Calculated properties

Q: What does HSE06 hybrid DFT give for tetragonal Rh₂Zr₂AsP (P-4m2, No. 115) (remark: doubtful: it includes the strain energy of another functional's geometry)?
A: The mixing energy relative to ZrRhAs and ZrRhP in the F-43m structure is 4.964 meV atom⁻¹.

Task: estimate the DFT-LDA result for Zr4Rh4AsP3 (P-43m).
Answer: mixing energy relative to ZrRhAs and ZrRhP in the F-43m structure 3.269 meV atom⁻¹